Relaxed structures from a DFT study of the reaction HBr* → Br* + H* on Al-terminated γ-TiAl(110) precovered with 7.3 Br per nm²

They can include metastable forms and reference structures, such as a clean host or a free molecule. Learned potentials proposed many of the starting structures, and made any amorphous part.

A slab (Al48Br10Ti36), relaxed in rev-vdW-DF2 with the first 48 atoms held:
94
Lattice="12.1905 0 0 -4.0635 11.2331 0 0 0 25" pbc="T T F"
Al 0 1.404 6
Al 4.064 1.404 6
Al 8.127 1.404 6
Al 0 4.212 6
Al 4.064 4.212 6
Al 8.127 4.212 6
Al 0 7.021 6
Al 4.064 7.021 6
Al 8.127 7.021 6
Al 0 9.829 6
Al 4.064 9.829 6
Al 8.127 9.829 6
Ti 2.032 0 7.404
Ti 6.095 0 7.404
Ti 10.159 0 7.404
Ti 2.032 2.808 7.404
Ti 6.095 2.808 7.404
Ti 10.159 2.808 7.404
Ti -2.032 5.617 7.404
Ti 2.032 5.617 7.404
Ti 6.095 5.617 7.404
Ti -2.032 8.425 7.404
Ti 2.032 8.425 7.404
Ti 6.095 8.425 7.404
Al 0 1.404 8.808
Al 4.064 1.404 8.808
Al 8.127 1.404 8.808
Al 0 4.212 8.808
Al 4.064 4.212 8.808
Al 8.127 4.212 8.808
Al 0 7.021 8.808
Al 4.064 7.021 8.808
Al 8.127 7.021 8.808
Al 0 9.829 8.808
Al 4.064 9.829 8.808
Al 8.127 9.829 8.808
Ti 2.032 0 10.212
Ti 6.095 0 10.212
Ti 10.159 0 10.212
Ti 2.032 2.808 10.212
Ti 6.095 2.808 10.212
Ti 10.159 2.808 10.212
Ti -2.032 5.617 10.212
Ti 2.032 5.617 10.212
Ti 6.095 5.617 10.212
Ti -2.032 8.425 10.212
Ti 2.032 8.425 10.212
Ti 6.095 8.425 10.212
Al 8.136 1.402 11.601
Al 8.134 4.218 11.579
Al 4.081 6.963 11.594
Al 8.091 7.032 11.555
Al -0.011 7.064 11.636
Al 4.081 9.829 11.597
Al 8.103 9.884 11.624
Al 0.015 1.417 11.696
Al 4.074 1.39 11.733
Al -0.003 4.223 11.678
Al 4.056 4.176 11.685
Al 0.012 9.828 11.733
Ti 10.067 5.747 12.923
Ti 6.078 8.395 12.923
Ti 10.12 2.84 13.007
Ti 2.026 5.647 12.989
Ti 6.172 5.561 12.953
Ti 2.183 8.38 13.02
Ti -2.224 8.484 12.995
Ti 10.146 0.007 13.056
Ti 2.029 2.786 13.088
Ti 6.201 2.828 13.078
Ti -2.028 11.212 13.08
Ti 2.127 11.228 13.066
Al 7.994 7.044 14.277
Al 0.034 7.277 14.329
Al 4.14 9.799 14.344
Al 8.166 1.418 14.351
Al 8.298 4.277 14.427
Al 4.166 7.039 14.374
Al -0.653 4.219 14.723
Al 4.902 1.323 14.923
Al 7.15 9.759 14.983
Al 11.083 1.438 15.063
Al 1.276 9.746 15.146
Br 1.868 4.465 15.216
Br 2.254 1.345 15.279
Br -1.701 9.417 15.271
Al 5.793 3.982 15.552
Br -0.813 6.073 16.445
Br 4.648 5.948 16.613
Br 7.926 4.348 16.917
Br 5.012 2.247 17.245
Br 7.326 9.178 17.218
Br 11.372 1.979 17.311
Br 1.513 9.504 17.438
